DFT results

Ta8Nb(110) (I4/mmm), thickness t = 7.0 Å by DFT (r2SCAN) -> mean distance to the nearest neighbour 2.797 Å, distance between the film's outermost nuclei 4.542 Å, shortest distance between two atoms 2.772 Å
Zn2InAl2 (I4/mmm) by DFT (r2SCAN) -> lattice constant a 3.982 Å, lattice constant c 11.55 Å, density 5.432 g/cm³, mean distance to the nearest neighbour 2.623 Å, shortest distance between two atoms 2.421 Å
Hf3Zr3PdSb2 (P31m) by DFT (r2SCAN) -> density of states within about 0.4 eV of the Fermi level 0.611 states/eV per atom
ScAuSi (P-6m2), neutral Au antisite on the Sc site (site 2 of 2), periodic cell with 24 atoms by DFT (r2SCAN) -> mean outward shift of the defect site's first shell of neighbours -0.021 Å, largest shift of a host atom 0.102 Å